intermetallic Zr₂AuCu (#139) was studied in DFT-PBEsol, where its average volume per atom equals 17.8 A^3/atom.